{"compound": "cesium magnesium bromide (10-10)", "space_group": "#194", "system": "film 13.1 angstroms in thickness", "method": "PBEsol+D3(BJ)", "surface energy [J/m2]": 0.28}
{"compound": "VMo2", "space_group": "#139", "method": "HISS", "density of states within about 0.2 eV of the Fermi level [states/eV per atom]": 0.369, "mean Fermi velocity [10⁵ m/s]": 8.335}
{"compound": "Mo2CrRuN4", "space_group": "P-3m1", "method": "MACE-MPA-0 (machine-learned potential)", "formation energy [eV/atom]": -0.21}
{"compound": "Hf5NbRu6", "space_group": "Immm", "system": "(001) surface, 6.8 Å film", "method": "BEEF-vdW", "density of states within about 0.2 eV of the Fermi level [states/eV per atom]": 0.714}
{"compound": "IrRh2CoO8", "space_group": "Cmmm", "system": "neutral Rh vacancy, 24-atom cell", "method": "DFT (PBEsol)", "mean outward shift of the defect site's first shell of neighbours [Å]": 0.067, "largest shift of a host atom [Å]": 0.106}
{"compound": "ordered BaSe0.5Te0.5 (110)", "space_group": "#123", "system": "film 6.8 angstroms in thickness", "method": "TASK", "electron affinity [eV]": 0.97}
{"compound": "Ta3B4", "space_group": "#71", "system": "substitutional Sr on the Ta site (Sr_{Ta}) (7-fold site), 1 of 15 replaced", "method": "HSE06 hybrid DFT", "remark": "doubtful: it includes the strain energy of another functional's geometry", "substitution energy [eV]": 5.87}
{"compound": "HgPbO3 (11-20)", "space_group": "#148", "system": "film 11.6 angstroms in thickness", "method": "HSE06 hybrid DFT", "ionization energy [eV]": 7.37}
{"compound": "Cs2NaInBr6", "space_group": "#225", "system": "neutral O interstitial defect (O_{i}), relative to the pure elements, supercell of 30 atoms", "method": "r²SCAN+D4", "remark": "doubtful: it includes the strain energy of another functional's geometry", "formation energy [eV]": 0.47}
{"compound": "Ti2Cr2C3 (001)", "space_group": "#12", "system": "film 9.6 angstroms in thickness", "method": "DFT (PBEsol)", "density of states within about 0.2 eV of the Fermi level [states/eV per atom]": 0.658, "spin polarisation near the Fermi level [%]": -4.05}
{"compound": "Zr2GaSb3", "space_group": "P-4m2", "system": "neutral Zr-on-Sb antisite (9-fold site), 24-atom cell, from the pure elements", "method": "SevenNet-0 (machine-learned potential)", "formation energy [eV]": 1.67}
{"compound": "potassium sodium niobate", "space_group": "#6", "system": "substitutional N on the O site (N_{O}) (site 1 of 6), 1 of 24 replaced", "method": "HSE06 hybrid DFT", "calculated widest gap near the Fermi level [eV]": 2.038, "calculated gap between filled and empty levels [eV]": 2.038, "net spin moment of the cell [μB]": 1, "largest spin moment on one atom [μB]": 0.682}
{"compound": "RhSbSe4", "system": "substitutional As on the Se site (As_{Se}) (next to 1 Rh and 2 Sb) in a sheet, 1 of 24 replaced", "method": "r2SCAN meta-GGA", "work function [eV]": 5.80}
{"compound": "Sc5CuZn4", "space_group": "#123", "method": "optPBE-vdW", "density of states within about 0.2 eV of the Fermi level [states/eV per atom]": 0.939}
{"compound": "Cd2Zn5S7", "space_group": "R3m", "system": "N substituting for S (site 5 of 7), 1 in 21", "method": "vdW-DF-C09", "remark": "doubtful: it includes the strain energy of another functional's geometry", "substitution energy [eV]": 3.01}
{"compound": "Ba2HgPSb", "space_group": "P21/m", "system": "(010) surface, 11.7 Å film", "method": "r²SCAN+SOC", "electron affinity [eV]": 2.97}
{"compound": "GaAl2N3 (100)", "space_group": "#119", "system": "film 9.4 angstroms in thickness", "method": "HSE06 hybrid DFT", "ionization energy [eV]": 6.41}
{"compound": "Zr10Mo10B2C13", "space_group": "#1", "system": "large pair separation", "method": "vdW-DF2", "density of states within about 0.4 eV of the Fermi level [states/eV per atom]": 0.467}
{"compound": "Ga2SbS4", "space_group": "I4/m", "system": "(100) surface, 10.8 Å film", "method": "rev-vdW-DF2", "work function [eV]": 5.71}
{"compound": "Pt5GaBi", "space_group": "#123", "system": "substitutional Sn on the Bi site (Sn_{Bi}), 1 of 4 replaced", "method": "r2SCAN meta-GGA", "density of states within about 0.4 eV of the Fermi level [states/eV per atom]": 0.368}
{"compound": "ordered Hg0.6Zn0.4Se", "space_group": "#8", "system": "substitutional Cd on the Hg site (Cd_{Hg}) (site 2 of 3), 1 of 9 replaced", "method": "MACE-MPA-0 (machine-learned potential)", "substitution energy [eV]": -0.86}
{"compound": "CsBe2I5", "space_group": "#5", "system": "neutral vacant Be site (Va_{Be}), 32-atom supercell", "method": "DD-r²SCANH", "calculated widest gap near the Fermi level [eV]": 3.039, "calculated gap between filled and empty levels [eV]": 2.690}
{"compound": "4H(b)-tantalum diselenide", "system": "substitutional Au on the Ta site (Au_{Ta}) (site 1 of 2), 6.25% Au doping", "method": "MS-PBEl", "remark": "doubtful: the cells may differ in a second way, such as a distortion that only some of them made, so their differences needn't come from the stated change", "density of states within about 0.4 eV of the Fermi level [states/eV per atom]": 0.529}
{"compound": "AlSnS2", "space_group": "#166", "system": "neutral Al antisite on the Sn site (Al_{Sn}), 28-atom supercell", "method": "vdW-DF-C09", "density of states within about 0.4 eV of the Fermi level [states/eV per atom]": 0.172}
{"compound": "GdAl2Si2 (11-20)", "space_group": "#164", "system": "film 6.3 angstroms in thickness", "method": "r²SCAN+SOC", "remark": "doubtful: it includes the strain energy of another functional's geometry", "surface energy [J/m2]": 1.13}
{"compound": "RhZn2Ga", "space_group": "#123", "system": "neutral vacant Zn site (Va_{Zn}), relative to the pure elements, supercell of 32 atoms", "method": "r²SCAN+rVV10", "remark": "doubtful", "formation energy [eV]": 0.55}
{"compound": "Mn3Ir", "space_group": "Pm-3m", "system": "(111) surface, 6.2 Å film", "method": "PBEsol+SOC", "remark": "doubtful", "surface energy [J/m2]": 2.66}
{"compound": "MgSc2SnO6 (10-10)", "space_group": "#164", "system": "film 5.8 angstroms in thickness", "method": "DFT (PBEsol)", "ionization energy [eV]": 5.67}
{"compound": "SnGeSb4Te8", "space_group": "#6", "method": "SevenNet-l3i5+D3(BJ) (machine-learned potential)", "lowest optical phonon at the zone centre (negative if imaginary) [cm⁻¹]": 37.28}
{"compound": "Zr3Ti2Zn", "space_group": "P4/mmm", "method": "PET-MAD-S 1.6 (machine-learned potential)", "volume [Å³/atom]": 19.9}
{"compound": "Zn2SnGeW2O12", "space_group": "#147", "method": "mTASK", "hole mass (harmonic mean over directions) [m_e]": 1.707}
{"compound": "LaMnSiN", "space_group": "#129", "system": "substitutional vanadium on the Mn site, 1 of 8 replaced", "method": "PBEsol+DMFT", "largest lasting moment of a d shell in the paramagnet [μB]": 2.745, "largest instantaneous moment of a d shell [μB]": 3.091}